Q: What does rev-vdW-DF2 give for surface-bound AlCl on the (100) facet of rhodium (in-plane cell area 1.16 nm²) (remark: the surface itself rearranges)?
A: The work function (12.9 per nm²) is 5.50 eV and the mean Bader charge per adsorbate (12.9 per nm²) is 1.23 e.

Task: estimate the rev-vdW-DF2 result for an adlayer of Al(CH3) on Al/Ru-terminated RuAl(110) (1.01 nm² cell) (remark: a forced packing, past saturation).
Answer: work function (10.9 per nm²) 3.79 eV, mean Bader charge per adsorbate (10.9 per nm²) 1.02 e, work function (11.8 per nm²) 3.89 eV and mean Bader charge per adsorbate (11.8 per nm²) 0.99 e

Q: What does rev-vdW-DF2 give for an adlayer of CO on Al/Cu-terminated θ-CuAl2(101) (1.41 nm² cell) (remark: the surface itself rearranges; at best metastable in rev-vdW-DF2; a forced packing, past saturation)?
A: The work function (17.1 per nm²) is 5.21 eV and the mean Bader charge per adsorbate (17.1 per nm²) is -1.01 e.

Q: What does RPBE on rescaled r²SCAN geometries give for a freestanding 0.52-nm-thick (0001)-oriented thin film of Pt2Al3 (P-3m1, no. 164) (5 atomic planes, both surfaces ending in Al 0.97 Å above the adjacent Pt plane as cut) (remark: this method missed its lab check on elements' work functions)?
A: The work function is 4.29 eV.

Q: What does RPBE//r²SCAN+rVV10 give for F/Nb(110) with 4.3 F atoms nm⁻² adsorbed on the originally clean surface (surface area of 0.92 nm² per cell) (remark: r2SCAN+rVV10 missed its lab check on level shifts)?
A: The work function is 4.21 eV and the change in work function from the unmodified surface is -0.17 eV.